First-principles data

crystal, symmetry, experiment, method, result
Ba2PdH4, Pnma, -, r2SCAN+rVV10, average volume per atom 16.6 Å³/atom
CsCl-type IrAl, -, density = 13.709 g/cm³ (X-ray), r²SCAN, D_calc 13.58 g/cc; formation energy with respect to competing phases -130 meV per atom; crystal binding energy relative to isolated atoms 6.39 eV atom⁻¹; DOS at the Fermi level 0.18 per eV per atom